{"compound": "gaseous YCl3(OMe2)", "system": "name: trichloro(dimethyl ether)yttrium", "method": "binary-encounter-Bethe (BEB) theory on G0W0 levels//ωB97X-D3(BJ)", "remark": "not checked against measurements", "electron-impact ionization rate constant (Maxwellian EEDF, Te = 2 eV) [m³/s]": 4.8e-16, "electron-impact ionization rate constant (Maxwellian EEDF, Te = 3 eV) [m³/s]": 4.4e-15, "electron-impact ionization rate constant (Maxwellian EEDF, Te = 5 eV) [m³/s]": 3e-14, "electron-impact ionization rate constant (Maxwellian EEDF, Te = 10 eV) [m³/s]": 1.6e-13}
{"compound": "gaseous PtMe3(NH2)", "system": "name: amidotrimethylplatinum", "method": "binary-encounter-Bethe (BEB) theory on G0W0 levels//ωB97X-D3(BJ)", "remark": "not checked against measurements", "electron-impact ionization rate constant (Maxwellian EEDF, Te = 2 eV) [m³/s]": 8.4e-16, "electron-impact ionization rate constant (Maxwellian EEDF, Te = 3 eV) [m³/s]": 5.7e-15, "electron-impact ionization rate constant (Maxwellian EEDF, Te = 5 eV) [m³/s]": 3.3e-14, "electron-impact ionization rate constant (Maxwellian EEDF, Te = 10 eV) [m³/s]": 1.6e-13}
{"compound": "gaseous SiF3(hfac)", "system": "name: trifluoro(hexafluoroacetylacetonato)silane", "method": "binary-encounter-Bethe (BEB) theory on G0W0 levels//ωB97X-D3(BJ)", "remark": "not checked against measurements", "electron-impact ionization rate constant (Maxwellian EEDF, Te = 2 eV) [m³/s]": 9e-17, "electron-impact ionization rate constant (Maxwellian EEDF, Te = 3 eV) [m³/s]": 1.2e-15, "electron-impact ionization rate constant (Maxwellian EEDF, Te = 5 eV) [m³/s]": 1.2e-14, "electron-impact ionization rate constant (Maxwellian EEDF, Te = 10 eV) [m³/s]": 9.3e-14}
{"compound": "gaseous Sn(hmds)(OH)", "system": "name: (bis(trimethylsilyl)amido)(hydroxo)tin", "method": "binary-encounter-Bethe (BEB) theory on Hartree-Fock orbitals with an ωB97M-V threshold", "remark": "not checked against measurements", "electron-impact ionization rate constant (Maxwellian EEDF, Te = 2 eV) [m³/s]": 8.1e-16, "electron-impact ionization rate constant (Maxwellian EEDF, Te = 3 eV) [m³/s]": 6.3e-15, "electron-impact ionization rate constant (Maxwellian EEDF, Te = 5 eV) [m³/s]": 4.1e-14, "electron-impact ionization rate constant (Maxwellian EEDF, Te = 10 eV) [m³/s]": 2.1e-13}
{"compound": "gaseous Ru(acac)2(cod)", "system": "name: bis(acetylacetonato)(1,5-cyclooctadiene)ruthenium", "method": "binary-encounter-Bethe (BEB) theory on Hartree-Fock orbitals with an ωB97M-V threshold", "remark": "not checked against measurements", "electron-impact ionization rate constant (Maxwellian EEDF, Te = 2 eV) [m³/s]": 1.7e-15, "electron-impact ionization rate constant (Maxwellian EEDF, Te = 3 eV) [m³/s]": 1.1e-14, "electron-impact ionization rate constant (Maxwellian EEDF, Te = 5 eV) [m³/s]": 6.6e-14, "electron-impact ionization rate constant (Maxwellian EEDF, Te = 10 eV) [m³/s]": 3.4e-13}
{"compound": "gaseous NiCl2(PH3)", "system": "name: dichloro(phosphine)nickel", "method": "binary-encounter-Bethe (BEB) theory on G0W0 levels//ωB97X-D3(BJ)", "remark": "not checked against measurements", "electron-impact ionization rate constant (Maxwellian EEDF, Te = 2 eV) [m³/s]": 3.3e-16, "electron-impact ionization rate constant (Maxwellian EEDF, Te = 3 eV) [m³/s]": 2.9e-15, "electron-impact ionization rate constant (Maxwellian EEDF, Te = 5 eV) [m³/s]": 1.9e-14, "electron-impact ionization rate constant (Maxwellian EEDF, Te = 10 eV) [m³/s]": 9.9e-14}
{"compound": "gaseous NOI", "system": "name: iodooxonitrogen", "method": "binary-encounter-Bethe (BEB) theory on G0W0 levels//ωB97X-D3(BJ)", "remark": "not checked against measurements", "electron-impact ionization rate constant (Maxwellian EEDF, Te = 2 eV) [m³/s]": 4.5e-16, "electron-impact ionization rate constant (Maxwellian EEDF, Te = 3 eV) [m³/s]": 3.1e-15, "electron-impact ionization rate constant (Maxwellian EEDF, Te = 5 eV) [m³/s]": 1.7e-14, "electron-impact ionization rate constant (Maxwellian EEDF, Te = 10 eV) [m³/s]": 7.2e-14}
{"compound": "gaseous ZrMe4", "system": "name: tetramethylzirconium", "method": "binary-encounter-Bethe (BEB) theory on G0W0 levels//ωB97X-D3(BJ)", "remark": "not checked against measurements", "electron-impact ionization rate constant (Maxwellian EEDF, Te = 2 eV) [m³/s]": 6.6e-16, "electron-impact ionization rate constant (Maxwellian EEDF, Te = 3 eV) [m³/s]": 5e-15, "electron-impact ionization rate constant (Maxwellian EEDF, Te = 5 eV) [m³/s]": 3e-14, "electron-impact ionization rate constant (Maxwellian EEDF, Te = 10 eV) [m³/s]": 1.5e-13}
{"compound": "gaseous MoOBr2", "system": "name: dibromooxomolybdenum", "method": "binary-encounter-Bethe (BEB) theory on G0W0 levels//ωB97X-D3(BJ)", "remark": "not checked against measurements", "electron-impact ionization rate constant (Maxwellian EEDF, Te = 2 eV) [m³/s]": 4.2e-16, "electron-impact ionization rate constant (Maxwellian EEDF, Te = 3 eV) [m³/s]": 3.6e-15, "electron-impact ionization rate constant (Maxwellian EEDF, Te = 5 eV) [m³/s]": 2.3e-14, "electron-impact ionization rate constant (Maxwellian EEDF, Te = 10 eV) [m³/s]": 1.1e-13}
{"compound": "gaseous FeF2(CO)2", "system": "name: dicarbonyldifluoroiron", "method": "binary-encounter-Bethe (BEB) theory on G0W0 levels//ωB97X-D3(BJ)", "remark": "not checked against measurements", "electron-impact ionization rate constant (Maxwellian EEDF, Te = 2 eV) [m³/s]": 1.1e-16, "electron-impact ionization rate constant (Maxwellian EEDF, Te = 3 eV) [m³/s]": 1.1e-15, "electron-impact ionization rate constant (Maxwellian EEDF, Te = 5 eV) [m³/s]": 8.9e-15, "electron-impact ionization rate constant (Maxwellian EEDF, Te = 10 eV) [m³/s]": 5.8e-14}
{"compound": "gaseous SiCl2(SMe2)", "system": "name: dichloro(dimethyl sulfide)silicon", "method": "binary-encounter-Bethe (BEB) theory on G0W0 levels//ωB97X-D3(BJ)", "remark": "not checked against measurements", "electron-impact ionization rate constant (Maxwellian EEDF, Te = 2 eV) [m³/s]": 8e-16, "electron-impact ionization rate constant (Maxwellian EEDF, Te = 3 eV) [m³/s]": 5.7e-15, "electron-impact ionization rate constant (Maxwellian EEDF, Te = 5 eV) [m³/s]": 3.4e-14, "electron-impact ionization rate constant (Maxwellian EEDF, Te = 10 eV) [m³/s]": 1.6e-13}
{"compound": "gaseous Ir(EtCp)(CO)", "system": "name: carbonyl(ethylcyclopentadienyl)iridium", "method": "binary-encounter-Bethe (BEB) theory on G0W0 levels//ωB97X-D3(BJ)", "remark": "not checked against measurements; a ground state's spin is unsure", "electron-impact ionization rate constant (Maxwellian EEDF, Te = 2 eV) [m³/s]": 1.7e-15, "electron-impact ionization rate constant (Maxwellian EEDF, Te = 3 eV) [m³/s]": 9.4e-15, "electron-impact ionization rate constant (Maxwellian EEDF, Te = 5 eV) [m³/s]": 4.8e-14, "electron-impact ionization rate constant (Maxwellian EEDF, Te = 10 eV) [m³/s]": 2.1e-13}
{"compound": "gaseous MoBr2(CO)3", "system": "name: dibromotricarbonylmolybdenum", "method": "binary-encounter-Bethe (BEB) theory on G0W0 levels//ωB97X-D3(BJ)", "remark": "not checked against measurements; a ground state's spin is unsure", "electron-impact ionization rate constant (Maxwellian EEDF, Te = 2 eV) [m³/s]": 8e-16, "electron-impact ionization rate constant (Maxwellian EEDF, Te = 3 eV) [m³/s]": 5.8e-15, "electron-impact ionization rate constant (Maxwellian EEDF, Te = 5 eV) [m³/s]": 3.4e-14, "electron-impact ionization rate constant (Maxwellian EEDF, Te = 10 eV) [m³/s]": 1.6e-13}
{"compound": "gaseous Ir(SiH3)(CO)4", "system": "name: tetracarbonyl(silyl)iridium", "method": "binary-encounter-Bethe (BEB) theory on G0W0 levels//ωB97X-D3(BJ)", "remark": "not checked against measurements", "electron-impact ionization rate constant (Maxwellian EEDF, Te = 2 eV) [m³/s]": 5.7e-16, "electron-impact ionization rate constant (Maxwellian EEDF, Te = 3 eV) [m³/s]": 4.3e-15, "electron-impact ionization rate constant (Maxwellian EEDF, Te = 5 eV) [m³/s]": 2.7e-14, "electron-impact ionization rate constant (Maxwellian EEDF, Te = 10 eV) [m³/s]": 1.4e-13}
{"compound": "gaseous SiHFClI", "system": "name: chlorofluoroiodosilane", "method": "binary-encounter-Bethe (BEB) theory on G0W0 levels//ωB97X-D3(BJ)", "remark": "not checked against measurements", "electron-impact ionization rate constant (Maxwellian EEDF, Te = 2 eV) [m³/s]": 3.1e-16, "electron-impact ionization rate constant (Maxwellian EEDF, Te = 3 eV) [m³/s]": 2.7e-15, "electron-impact ionization rate constant (Maxwellian EEDF, Te = 5 eV) [m³/s]": 1.8e-14, "electron-impact ionization rate constant (Maxwellian EEDF, Te = 10 eV) [m³/s]": 9.1e-14}
{"compound": "gaseous HfCl2(OMe)2", "system": "name: dichlorodimethoxohafnium", "method": "binary-encounter-Bethe (BEB) theory on Hartree-Fock orbitals with an ωB97M-V threshold", "remark": "not checked against measurements", "electron-impact ionization rate constant (Maxwellian EEDF, Te = 2 eV) [m³/s]": 2.3e-16, "electron-impact ionization rate constant (Maxwellian EEDF, Te = 3 eV) [m³/s]": 2.4e-15}
{"compound": "gaseous SnCl4(NHMe2)", "system": "name: tetrachloro(dimethylamine)tin", "method": "binary-encounter-Bethe (BEB) theory on G0W0 levels//ωB97X-D3(BJ)", "remark": "not checked against measurements", "electron-impact ionization rate constant (Maxwellian EEDF, Te = 2 eV) [m³/s]": 4.7e-16, "electron-impact ionization rate constant (Maxwellian EEDF, Te = 3 eV) [m³/s]": 4.6e-15, "electron-impact ionization rate constant (Maxwellian EEDF, Te = 5 eV) [m³/s]": 3.3e-14, "electron-impact ionization rate constant (Maxwellian EEDF, Te = 10 eV) [m³/s]": 1.8e-13}
{"compound": "gaseous HfF", "system": "name: hafnium monofluoride", "method": "binary-encounter-Bethe (BEB) theory on G0W0 levels//ωB97X-D3(BJ)", "remark": "not checked against measurements", "electron-impact ionization rate constant (Maxwellian EEDF, Te = 2 eV) [m³/s]": 1.6e-15, "electron-impact ionization rate constant (Maxwellian EEDF, Te = 3 eV) [m³/s]": 6.8e-15, "electron-impact ionization rate constant (Maxwellian EEDF, Te = 5 eV) [m³/s]": 2.6e-14, "electron-impact ionization rate constant (Maxwellian EEDF, Te = 10 eV) [m³/s]": 8.2e-14}
{"compound": "gaseous ZrCl4(C2H4)", "system": "name: tetrachloro(ethylene)zirconium", "method": "binary-encounter-Bethe (BEB) theory on G0W0 levels//ωB97X-D3(BJ)", "remark": "not checked against measurements", "electron-impact ionization rate constant (Maxwellian EEDF, Te = 2 eV) [m³/s]": 3.9e-16, "electron-impact ionization rate constant (Maxwellian EEDF, Te = 3 eV) [m³/s]": 4e-15, "electron-impact ionization rate constant (Maxwellian EEDF, Te = 5 eV) [m³/s]": 3e-14, "electron-impact ionization rate constant (Maxwellian EEDF, Te = 10 eV) [m³/s]": 1.6e-13}
{"compound": "gaseous CBr2I2", "system": "name: dibromodiiodomethane", "method": "binary-encounter-Bethe (BEB) theory on G0W0 levels//ωB97X-D3(BJ)", "remark": "not checked against measurements", "electron-impact ionization rate constant (Maxwellian EEDF, Te = 2 eV) [m³/s]": 1e-15, "electron-impact ionization rate constant (Maxwellian EEDF, Te = 3 eV) [m³/s]": 7.4e-15, "electron-impact ionization rate constant (Maxwellian EEDF, Te = 5 eV) [m³/s]": 4.2e-14, "electron-impact ionization rate constant (Maxwellian EEDF, Te = 10 eV) [m³/s]": 1.9e-13}
{"compound": "gaseous Pt(PF3)", "system": "name: (trifluorophosphine)platinum", "method": "binary-encounter-Bethe (BEB) theory on G0W0 levels//ωB97X-D3(BJ)", "remark": "not checked against measurements", "electron-impact ionization rate constant (Maxwellian EEDF, Te = 2 eV) [m³/s]": 6.1e-16, "electron-impact ionization rate constant (Maxwellian EEDF, Te = 3 eV) [m³/s]": 4e-15, "electron-impact ionization rate constant (Maxwellian EEDF, Te = 5 eV) [m³/s]": 2.1e-14, "electron-impact ionization rate constant (Maxwellian EEDF, Te = 10 eV) [m³/s]": 9.7e-14}
{"compound": "gaseous GeF(NH2)", "system": "name: amidofluorogermanium", "method": "binary-encounter-Bethe (BEB) theory on G0W0 levels//ωB97X-D3(BJ)", "remark": "not checked against measurements", "electron-impact ionization rate constant (Maxwellian EEDF, Te = 2 eV) [m³/s]": 1.7e-16, "electron-impact ionization rate constant (Maxwellian EEDF, Te = 3 eV) [m³/s]": 1.4e-15, "electron-impact ionization rate constant (Maxwellian EEDF, Te = 5 eV) [m³/s]": 9.2e-15, "electron-impact ionization rate constant (Maxwellian EEDF, Te = 10 eV) [m³/s]": 4.8e-14}
{"compound": "gaseous Si(allyl)H3", "system": "name: (allyl)silane", "method": "binary-encounter-Bethe (BEB) theory on G0W0 levels//ωB97X-D3(BJ)", "remark": "not checked against measurements", "electron-impact ionization rate constant (Maxwellian EEDF, Te = 2 eV) [m³/s]": 2.8e-16, "electron-impact ionization rate constant (Maxwellian EEDF, Te = 3 eV) [m³/s]": 2.5e-15, "electron-impact ionization rate constant (Maxwellian EEDF, Te = 5 eV) [m³/s]": 1.7e-14, "electron-impact ionization rate constant (Maxwellian EEDF, Te = 10 eV) [m³/s]": 8.9e-14}
{"compound": "gaseous BCl2(NMe3)", "system": "name: dichloro(trimethylamine)boron", "method": "binary-encounter-Bethe (BEB) theory on G0W0 levels//ωB97X-D3(BJ)", "remark": "not checked against measurements", "electron-impact ionization rate constant (Maxwellian EEDF, Te = 2 eV) [m³/s]": 1e-15, "electron-impact ionization rate constant (Maxwellian EEDF, Te = 3 eV) [m³/s]": 5.9e-15, "electron-impact ionization rate constant (Maxwellian EEDF, Te = 5 eV) [m³/s]": 3.2e-14, "electron-impact ionization rate constant (Maxwellian EEDF, Te = 10 eV) [m³/s]": 1.5e-13}
{"compound": "gaseous SnCl3(acac)", "system": "name: (acetylacetonato)trichlorotin", "method": "binary-encounter-Bethe (BEB) theory on G0W0 levels//ωB97X-D3(BJ)", "remark": "not checked against measurements", "electron-impact ionization rate constant (Maxwellian EEDF, Te = 2 eV) [m³/s]": 5.3e-16, "electron-impact ionization rate constant (Maxwellian EEDF, Te = 3 eV) [m³/s]": 5e-15, "electron-impact ionization rate constant (Maxwellian EEDF, Te = 5 eV) [m³/s]": 3.5e-14, "electron-impact ionization rate constant (Maxwellian EEDF, Te = 10 eV) [m³/s]": 1.9e-13}
{"compound": "gaseous InF2(OH)", "system": "name: difluoro(hydroxo)indium", "method": "binary-encounter-Bethe (BEB) theory on G0W0 levels//ωB97X-D3(BJ)", "remark": "not checked against measurements", "electron-impact ionization rate constant (Maxwellian EEDF, Te = 2 eV) [m³/s]": 5e-17, "electron-impact ionization rate constant (Maxwellian EEDF, Te = 3 eV) [m³/s]": 6.4e-16, "electron-impact ionization rate constant (Maxwellian EEDF, Te = 5 eV) [m³/s]": 5.9e-15, "electron-impact ionization rate constant (Maxwellian EEDF, Te = 10 eV) [m³/s]": 4e-14}
{"compound": "gaseous LuCl", "system": "name: lutetium monochloride", "method": "binary-encounter-Bethe (BEB) theory on G0W0 levels//ωB97X-D3(BJ)", "remark": "not checked against measurements", "electron-impact ionization rate constant (Maxwellian EEDF, Te = 2 eV) [m³/s]": 1.2e-15, "electron-impact ionization rate constant (Maxwellian EEDF, Te = 3 eV) [m³/s]": 5.7e-15, "electron-impact ionization rate constant (Maxwellian EEDF, Te = 5 eV) [m³/s]": 2.4e-14, "electron-impact ionization rate constant (Maxwellian EEDF, Te = 10 eV) [m³/s]": 8.6e-14}
{"compound": "gaseous MnI2", "system": "name: manganese diiodide", "method": "binary-encounter-Bethe (BEB) theory on G0W0 levels//ωB97X-D3(BJ)", "remark": "not checked against measurements", "electron-impact ionization rate constant (Maxwellian EEDF, Te = 2 eV) [m³/s]": 7.8e-16, "electron-impact ionization rate constant (Maxwellian EEDF, Te = 3 eV) [m³/s]": 5.6e-15, "electron-impact ionization rate constant (Maxwellian EEDF, Te = 5 eV) [m³/s]": 3.1e-14, "electron-impact ionization rate constant (Maxwellian EEDF, Te = 10 eV) [m³/s]": 1.3e-13}
{"compound": "gaseous Si(SiH3)3", "system": "name: tris(silyl)silicon", "method": "binary-encounter-Bethe (BEB) theory on G0W0 levels//ωB97X-D3(BJ)", "remark": "not checked against measurements", "electron-impact ionization rate constant (Maxwellian EEDF, Te = 2 eV) [m³/s]": 8e-16, "electron-impact ionization rate constant (Maxwellian EEDF, Te = 3 eV) [m³/s]": 5.7e-15, "electron-impact ionization rate constant (Maxwellian EEDF, Te = 5 eV) [m³/s]": 3.4e-14, "electron-impact ionization rate constant (Maxwellian EEDF, Te = 10 eV) [m³/s]": 1.6e-13}
{"compound": "gaseous AsH(NEt2)2", "system": "name: bis(diethylamino)arsine", "method": "binary-encounter-Bethe (BEB) theory on Hartree-Fock orbitals with an ωB97M-V threshold", "remark": "not checked against measurements", "electron-impact ionization rate constant (Maxwellian EEDF, Te = 2 eV) [m³/s]": 8.9e-16, "electron-impact ionization rate constant (Maxwellian EEDF, Te = 3 eV) [m³/s]": 6.1e-15, "electron-impact ionization rate constant (Maxwellian EEDF, Te = 5 eV) [m³/s]": 3.8e-14, "electron-impact ionization rate constant (Maxwellian EEDF, Te = 10 eV) [m³/s]": 2e-13}